Calculated properties

Gd2NF3 (C2/m, #12) was studied in r²SCAN, where its nearest neighbours (Gd–N) equals 2.26 Å and its nearest neighbours (Gd–F) equals 2.32 Å.